Computed values

| Formula | Symmetry | Method | Lightness (L*) | a* coordinate in CIELAB color space | b* (CIELAB color) | Metric chroma C*ab |
|---|---|---|---|---|---|---|
| BaMg2Ag4Zn | R-3m, no. 166 | r2SCAN | 85 | 8 | -4 | 9 |
| Ca2MgPt2 | C2/c, no. 15 | r2SCAN | 78 | -1 | 10 | 10 |
| CeTcPH | P4/nmm, no. 129 | r2SCAN | 73 | -1 | 7 | 7 |
| Cu6MgS6 | R-3m, no. 166 | r2SCAN | 49 | -3 | -8 | 9 |
| Ba2Sr2Ga3 | C2/m | r2SCAN | 79 | -1 | 5 | 5 |
| BaSr2CaPd | P4/mmm, no. 123 | r2SCAN | 77 | -2 | 3 | 4 |
| IrPd3Ge2 | Ibam, no. 72 | r2SCAN | 78 | 2 | 3 | 4 |
| Sr4CaB3N6 | Im-3m | r2SCAN | 35 | -7 | -6 | 10 |